Calculated properties

Q: What does rev-vdW-DF2 give for adsorbed (CH3)2NNH2 on Mo(110) with preadsorbed F at 10.7 atoms/nm² (1.12 nm² cell) (remark: this method missed its lab check on clean surfaces; the layer rearranges into a higher form than its reference, and a lower one may exist; the layer has a lower arrangement that the search missed)?
A: The adsorption energy (negative if bound) is -2.03 eV and the change in adsorption energy from the clean surface (positive if weaker) is -0.25 eV.

Q: What does rev-vdW-DF2 give for NO adsorbate on Ru(0001) predosed with 1.3 dmbd per square nanometre (1.59 nm² cell, dmbd: 2,3-dimethylbutadiene) (remark: this method missed its lab check on clean surfaces)?
A: The adsorption energy (negative if bound) is -3.00 eV.

Q: What does rev-vdW-DF2 give for H2O adsorbed on Ir(111) precovered with 1.9 (MeCp) per nm² (1.61 nm² cell) (remark: this method missed its lab check on clean surfaces)?
A: The adsorption energy (negative if bound) is -0.43 eV.

Q: What does rev-vdW-DF2 give for Rh(acac)(cod) adsorbed on Rh(211) precovered with 7.9 O per nm² (1.78 nm² cell, acac: acetylacetonate, cod: 1,5-cyclooctadiene) (remark: this method missed its lab check on clean surfaces; the surface itself rearranges)?
A: The adsorption energy (negative if bound) is -1.65 eV.